wurtzite cadmium sulphide(11-20) (P63mc, no. 186), slab thickness = 10.5 Å; r2SCAN meta-GGA (remark: doubtful: it includes the strain energy of another functional's geometry); surface formation energy: 0.4 J/m^2
magnesium metavanadate(010) (C2/m, no. 12), slab thickness = 3.5 Å; DFT (PBEsol); calculated bandgap: 2.5 eV
GeNi2Pd3Si2V (Pm, no. 6); SCAN; net magnetic moment μ: 0.2 μ_B/atom
C2GeSi3 (P21, no. 4), substitutional P impurity at the C site (PC) (site 1 of 2), 1-in-8 replacement; PET-OMat-S (machine-learned potential); substitution energy: 0.2 eV